Calculated properties

We ran rev-vdW-DF2 on gaseous Lu(C2H12B2N)3(thf) (C2H12B2N has SMILES [BH3-][N+]([BH3-])(C)C) (from the crystal with space group P21/c, 4 formula units per primitive cell) and found that its lowest harmonic frequency is 34 cm⁻¹.
When gaseous C6H20N4Si (SMILES CN(C)N[Si](C)(C)NN(C)C) (from the crystal with space group P-1, 2 formula units per primitive cell) is calculated with rev-vdW-DF2, the lowest harmonic frequency is 14 cm⁻¹.